DFT results

r²SCAN+rVV10 predicts that C<sub>18</sub>H<sub>13</sub>Br<sub>3</sub>N<sub>2</sub>O (space group #2) has a shortest C–H bond length of 1.08 Å, a shortest C–O bond length of 1.22 Å, a shortest C–N bond length of 1.27 Å, a smallest carbon–carbon separation d<sub>min</sub> of 1.33 Å and a shortest C–Br bond length of 1.95 Å.
r²SCAN predicts that VMn2Si6 (space group C222) has a shortest Mn–Si bond length of 2.45 Å and a shortest V–Si bond length of 2.48 Å.